Calculated properties

* bare W(110), tetrakis(dimethylamido)hafnium adsorbed on a full inhibitor layer of bis(dimethylamino)dimethylsilane (bound by SiMe2(NMe2)2 → SiC4H12N* + C2H6N*; 1.3 per nm²), less one molecule per cell,, 1.48 nm² cell, gas at 10 Pa: transition-state theory on optB88-vdW//r²SCAN+rVV10 (remark: not checked against measurements; with estimated vibrations) log10 of the equilibrium fractional coverage by the intact molecule at 250 °C, ignoring reactions 0.0
* a-SiO2 slab with 4.1 surface OH per nm², (cyclopentadienyl)tris(dimethylamido)hafnium adsorbed on a full inhibitor layer of trimethoxy(phenyl)silane (bound by SiPh(OMe)3 + H* → SiC8H11O2* + CH4O; 2.1 per nm²), cell footprint 1.45 nm², gas pressure set to 10 Pa: transition-state theory on HSE06-D3(BJ)//r²SCAN+rVV10 (remark: not checked against measurements; one patch of a glass that a learned potential made; the slab has a lower form; with estimated vibrations) log10 of the equilibrium fractional coverage by the intact molecule at 250 °C, ignoring reactions -8.4
* Ru(0001) (clean surface), (cyclopentadienyl)tris(dimethylamido)hafnium adsorbed on a full inhibitor layer of (dimethylamino)trimethylsilane (bound by SiMe3(NMe2) → SiC5H14N* + ½ H2; 1.9 per nm²), cell footprint 1.57 nm², gas pressure set to 10 Pa: transition-state theory on optB88-vdW//r²SCAN+rVV10 (remark: not checked against measurements; with estimated vibrations) log10 of the equilibrium fractional coverage by the intact molecule at 250 °C, ignoring reactions -10.8